Simulation summary

1. Ir4Fe (C2/m), at 8 GPa: GGA-PBEsol magnetic moment per atom 0.00 Bohr magnetons per atom
2. CoFe5 (Amm2, #38), +2.4% [100] uniaxial strain: GGA-PBEsol (remark: doubtful) magnetic moment per atom 0.09 Bohr magnetons per atom
3. Sr3TiFe2O9 (P4/mmm), +1.6% uniaxial strain along [110]: HSE06 hybrid DFT magnetic moment per atom 0.53 Bohr magnetons per atom
4. Cr2PdTe6 (P-31m, #162), at a pressure of 8 GPa: r2SCAN meta-GGA magnetic moment per atom 0.57 Bohr magnetons per atom